Simulation summary

Within MACE-MPA-0 (machine-learned potential), Pd5Pt (P-62m) (remark: without LO-TO splitting) is found to have an ω_max(Γ) of 189 cm-1.
Within r2SCAN meta-GGA, Fe2HfRu2Ti2Zr (P-4m2) (remark: without LO-TO splitting) is found to have an ω_max(Γ) of 327 cm-1.
Within HSE06 hybrid DFT, NiSi2ZnZr (I-4m2) (remark: without LO-TO splitting) is found to have an ω_max(Γ) of 529 cm-1.
Al9N2Tl3 (P-3m1) was studied in SevenNet-l3i5 (machine-learned potential) (remark: without LO-TO splitting), where its ω_max(Γ) equals 764 cm-1.
C6H8I4Hg2N2 (P-1) was studied in r²SCAN+D4 (remark: without LO-TO splitting), where its ω_max(Γ) equals 3157 cm-1.
Within PET-OMat-S (machine-learned potential), MgPb5Se6 (C2/m) (remark: without LO-TO splitting) is found to have an ω_max(Γ) of 166 cm-1.
LuInSn2 (P4/nmm) was studied in DFT (PBEsol) (remark: without LO-TO splitting), where its ω_max(Γ) equals 142 cm-1.
FeNiPtRh (Pmmm) was studied in SevenNet-0 (machine-learned potential) (remark: without LO-TO splitting), where its ω_max(Γ) equals 211 cm-1.
Within PET-OMat-S (machine-learned potential), Ni3O8SbZn2 (R-3m) (remark: not the ground state; without LO-TO splitting) is found to have an ω_max(Γ) of 647 cm-1.
Within rVV10, C8H10 (Pbca) (remark: without LO-TO splitting) is found to have an ω_max(Γ) of 3343 cm-1.
Hg3Mg3Se2Te4 (P3m1) was studied in DFT (PBEsol) (remark: without LO-TO splitting), where its ω_max(Γ) equals 294 cm-1.
A sheet of ScSbSe3 (-0.8% biaxial strain in its plane) was studied in r2SCAN meta-GGA (remark: without LO-TO splitting), where its ω_max(Γ) equals 286 cm-1.